Computed values

According to r2SCAN, Ni1 P2 Si1(11-20) (P3m1, No. 156) (t_film = 6.9 Å) has a workfunction of 5.4 eV.

According to HSE06, a neutral interstitial B atom in Ba1 Ga2 Ni2 (Cmcm, No. 63) (supercell of 30 atoms) has a DOS near EF (about ±0.4 eV) of 0.441 states/eV per atom.

At the r2SCAN+rVV10 level, a free-standing 2D crystal of F6 Ni1 Sn2 (P-3, No. 147) (1L nanosheet) shows an electron effective mass m* of 2.60 m_e.

According to r2SCAN+D3(BJ), Nb2 S8 Sn1 Ti1 (C2, No. 5) (remark: doubtful: the cells may differ in a second way, such as a distortion that only some of them made, so their differences needn't come from the stated change) has an average nearest-neighbor distance of 2.448 Å.

According to GFN1-xTB (tight binding), Al4 Ga1 N1 P4 (Imm2, No. 44) has a G_Hill of 38.14 GPa, a modulus of elasticity (Hill average) of 97.15 GPa, a highest Γ-point phonon frequency of the simulation cell of 484.6 cm⁻¹, a Ga5NP4–Al5NP4 mixing energy (Imm2 endmembers as reference) of -18.09 meV atom⁻¹, a ν (Hill average) of 0.273 and a Vickers hardness HV from an empirical formula of 5.760 GPa.

At the PBEsol level, a film with its surfaces parallel to the (101) planes of Al2 Cu1 Sc3 (t_film ≈ 12 Å, surface ∥ parent {310}_cubic) shows a DOS near EF (about ±0.2 eV) of 0.692 states/eV per atom.

At the HSE06 level, Be1 Hg3 S4(100) (I-42m, No. 121) (t_film = 11.2 Å) shows an ionisation energy of 6.9 eV.

According to HSEsol, Au1 Cs1 H3(100) (I4/mmm, No. 139) (t_film = 12.5 Å) has a calculated minimum direct energy gap of 4.015 eV.

At the PBEsol level, a neutral Cr vacancy in Mn2Cr3GaS8 (R-3m) (28-atom cell) shows an average outward displacement of the defect's nearest neighbors of 0.113 Å and a maximum change in position of a host atom of 0.137 Å.

At the sX-LDA level, a neutral K monovacancy in Fe1 Ge1 K2 Te4 (I-42m, No. 121) (supercell of 32 atoms) (remark: doubtful: the run may have ended in a false, metastable or unconverged electronic or spin state) shows a net spin magnetic moment per cell of 19 μB and a max. atomic spin moment ms of 4.283 μB.

According to PET-MAD-S 1.6 (machine-learned potential), La1 Nb1 Si3 (P6_3/mmc, No. 194) (remark: without LO-TO splitting) has a highest Γ-point phonon frequency of 458 cm⁻¹.

At the r2SCAN level, Al2 Ni2 Ru3 Ti3 (Amm2, No. 38) shows an a-axis lattice constant of 3.103 Å, a unit-cell edge length b of 4.161 Å, a c-axis lattice parameter of 20.91 Å, a crystal density of 7.606 g cm⁻³, an average nearest-neighbor distance of 2.572 Å and a shortest interatomic distance of 2.525 Å.